First-principles data

tetragonal RhPdNi<sub>2</sub>Ge<sub>2</sub> [P4mm], [100] axis strained uniaxially by +0.75% by MACE-MPA-0 (machine-learned potential) → energy relative to the unstrained structure 0.143 meV per atom, σ (uniaxial, tension positive) 0.456 GPa
hexagonal Ge2Sb2Te5 [P-3m1], +1.5% shear strain between [1-100] and [0001] by DFT (LDA) → calculated bandgap energy 0.00 eV; vs lab value: unstrained Ge2Sb2Te5 (hexagonal, P-3m1): optical gap = 0.5 eV
Sn3PbO8 [Immm], on the lattice of Mo3PbO8 by DFT-HSE06 → calculated bandgap energy 1.89 eV
rhombohedral ZnAl<sub>4</sub>As<sub>4</sub>Te [R3m] by DFT-PBEsol → formation energy from the elements -0.41 eV per atom
cubic Sc<sub>3</sub>InO [Pm-3m], [111] axis strained uniaxially by +1.5% by LAK → density of states within about 0.2 eV of the Fermi energy 0.741 states/eV per atom, energy relative to the unstrained structure 1.693 meV per atom, σ (uniaxial, tension positive) 2.494 GPa
tetragonal Nb<sub>2</sub>MnPd<sub>9</sub> [P4/mmm] by r2SCAN+rVV10 → density of states within about 0.4 eV of the Fermi energy 0.533 states/eV per atom, spin polarization near the Fermi level 12.18 %, maximum local spin moment 4.408 μB
monoclinic Pb<sub>6</sub>S<sub>5</sub>Se [C2/m], [100] axis strained uniaxially by +0.8% by DFT-r2SCAN → calculated bandgap energy 0.63 eV
SrAu4Bi4 [I4/m] by DFT-HSE06 (remark: doubtful: it includes the strain energy of another functional's geometry) → formation energy from the elements -0.24 eV per atom
orthorhombic Ce<sub>2</sub>S<sub>2</sub>Cl<sub>5</sub> [Cmmm] by DFT-PBEsol → formation energy from the elements -1.56 eV per atom
cubic ZnCu<sub>7</sub> [Fm-3m] by DFT-r2SCAN → density of states within about 0.2 eV of the Fermi energy 0.297 states/eV per atom
Sr5V5O14 [P-3m1] by PBE+U → V/N 14.0 Å³/atom
tetragonal ErCoC [P4<sub>2</sub>/mmc], +1.6% strain along [100], no Poisson relaxation by PBEsol+DMFT → max. long-lived d moment (PM state) 0.664 μB, highest instantaneous on-site magnetic moment of the d electrons 1.556 μB, m*/m<sub>band</sub> 2.186
orthorhombic RuPtAl<sub>2</sub> [Cmcm] by mBEEF (remark: doubtful: it includes the strain energy of another functional's geometry) → total energy minus that of the P4/mmm configuration in which 67% of pairs are unlike 40.51 meV per atom
monoclinic K<sub>2</sub>Te<sub>5</sub> [C2/m] by DFT-PBEsol (remark: without LO-TO splitting) → maximum zone-center phonon frequency (no LO-TO splitting) 143 cm^-1
Nb6MoPd [Cmmm], at 12 GPa by DFT-r2SCAN → V/N 16.3 Å³/atom
tetragonal Ni<sub>3</sub>Sn [I4/mmm] by OFR2 → density of states within about 0.2 eV of the Fermi energy 0.646 states/eV per atom, average Fermi velocity 3.916 10⁵ m/s
TiO<sub>2</sub>(B), applied [001]–[010] shear of +6.75% by GFN1-xTB (tight binding) (remark: doubtful) → CBM effective mass 2.47 m0; vs lab value: unstrained TiO2 (anatase, I41/amd): electron mass = 1 m_e (single crystal)
tetragonal Mg<sub>2</sub>SnGeP<sub>4</sub> [I-4] by WC → calculated minimum direct band gap 1.470 eV
rhombohedral CaCrCl<sub>6</sub> [R-3] by DFT-HSE06 → V/N 25.0 Å³/atom
tetragonal Ag<sub>2</sub>Cu<sub>2</sub>O<sub>3</sub> [I4<sub>1</sub>/amd], at 3 GPa by PBEsol+DMFT → calculated bandgap energy 1.76 eV; vs lab value: Ag2Cu2O3 (I41/amd): optical gap = 2.2 eV (direct, RF magnetron sputtered film)
monoclinic Zr<sub>2</sub>Ag<sub>2</sub>ZnF<sub>14</sub> [C2/m] by SevenNet-l3i5 (machine-learned potential) → formation energy from the elements -2.71 eV per atom
orthorhombic BeCdZnSe<sub>3</sub> [Imm2] by DFT-PBEsol → polycrystalline shear wave velocity 2.227 km s⁻¹, Θ<sub>D</sub> (elastic) 264.2 K
NiWO4 [P2/c], spins up-up-down-down by HLE16 → magnetization M 0.00 Bohr magnetons per atom
orthorhombic Co<sub>5</sub>AgAl<sub>6</sub> [Cmmm] by SCAN+rVV10 → density of states within about 0.4 eV of the Fermi energy 0.335 states/eV per atom, spin polarization near the Fermi level 21.98 %, maximum local spin moment 0.960 μB